Computed values

1. orthorhombic yttrium oxide fluoride (Pnma), point defect O_F, under the most favorable growth conditions for the defect: r2SCAN with HSE06 band edges formation energy with the Fermi level at midgap -0.53 eV
2. monoclinic Zn₇MgO₈ (Cm), point defect Co_Mg, under the most favorable growth conditions for the defect: r2SCAN with HSE06 band edges formation energy with the Fermi level at midgap -0.06 eV
3. rhombohedral IGZO (R3m), point defect Pb_Zn, under the most favorable growth conditions for the defect: r2SCAN with HSE06 band edges (remark: further charges may be stable) formation energy with the Fermi level at midgap 0.47 eV
4. monoclinic WV₂O₈ (Cm), point defect Mo_V, Wyckoff position 2a at (0.38, 0, 0.21), chemical potentials most favourable to the defect: r2SCAN with HSE06 band edges (remark: further charges may be stable) formation energy with the Fermi level at midgap -1.27 eV
5. Ag2MgGeO4 (I-4), Sb on Ge's site, in equilibrium with the phases into which the crystal would decompose: r2SCAN with HSE06 band edges formation energy with the Fermi level at midgap 1.70 eV
6. inverse spinel magnesium gallium oxide (Imma), point defect Mg_Ga, Wyckoff position 4a at (0, 0, 0), chemical potentials most favourable to the defect: r2SCAN with HSE06 band edges (remark: further charges may be stable) formation energy with the Fermi level at midgap 0.60 eV
7. monoclinic aluminium niobate, point defect F_O, 4i site at (0.14, 0, 0.03), under the growth conditions most favorable for the defect: r2SCAN with HSE06 band edges formation energy with the Fermi level at midgap -0.85 eV
8. cubic aluminium nitride (F-43m), point defect O_N, under the most favorable growth conditions for the defect: r2SCAN with HSE06 band edges formation energy with the Fermi level at midgap -0.59 eV
9. orthorhombic magnesium difluoride (Pbcn), point defect Zn_Mg, under the most favorable growth conditions for the defect: r2SCAN with HSE06 band edges (remark: further charges may be stable) formation energy with the Fermi level at midgap 0.03 eV
10. trigonal GaMgAgF₆ (P-31c), point defect Si_Ga, under the most favorable growth conditions for the defect: r2SCAN with HSE06 band edges formation energy with the Fermi level at midgap 1.51 eV
11. zinc-blende GaAs (F-43m), Mn on Ga's site, in the growth that favours it most: r2SCAN with HSE06 band edges formation energy with the Fermi level at midgap 0.60 eV
12. tetragonal BaTiO3 (P4mm), interstitial Na, in the growth that favours it most: r2SCAN with HSE06 band edges (remark: By its imaginary polar vibration the perfect crystal would distort at 0 K, and these numbers are for the undistorted form) formation energy with the Fermi level at midgap 1.43 eV
13. ilmenite-type magnesium metastannate (R-3), point defect Mn_Sn, under the most favorable growth conditions for the defect: r2SCAN with HSE06 band edges formation energy with the Fermi level at midgap 0.53 eV
14. orthorhombic Nb₂Ba₂O₇ (Cmc2₁), point defect Ti_Nb, Wyckoff position 4a at (0, 0.44, 0.99), chemical potentials most favourable to the defect: r2SCAN with HSE06 band edges (remark: further charges may be stable) formation energy with the Fermi level at midgap 0.43 eV
15. Dion–Jacobson layered perovskite Ta₃Ba₂CsO₁₀, point defect Cs_Ba, under the most favorable growth conditions for the defect: r2SCAN with HSE06 band edges formation energy with the Fermi level at midgap 1.51 eV
16. t-lanthanum orthoniobate, point defect Ti_Nb, under the most favorable growth conditions for the defect: r2SCAN with HSE06 band edges (remark: further charges may be stable) formation energy with the Fermi level at midgap 0.13 eV